Computed values

Y2MgInC (space group P4/mmm) by r2SCAN meta-GGA -> plasma energy 3.89 eV, vF,rms 4.65 ×10⁵ m/s, ρ0λ product 15.8 ×10⁻¹⁶ Ω m², lowest Drude plasma frequency 3.57 eV, largest principal value of ωp 4.46 eV, ρλ product along the best axis 11.8 ×10⁻¹⁶ Ω m²
BCl3 (trichloroborane) (space group P63/m) by HSE06 hybrid DFT -> computed E_gap 5.91 eV
Sn3Bi2Sb6 (space group R-3m) by r2SCAN+rVV10 -> rigidity modulus 25.7 GPa, modulus of elasticity 63.5 GPa, negative ratio of transverse to axial strain 0.23, volumetric mass density 7.40 g/cm³, bulk modulus (K) 38.8 GPa, universal elastic anisotropy index 1.8
Co3Ir (space group Pmmm) by r2SCAN meta-GGA -> N(EF) including spin-orbit coupling 0.75 per eV per atom, cohesive energy per atom with spin-orbit coupling (SOC) 5.03 eV/atom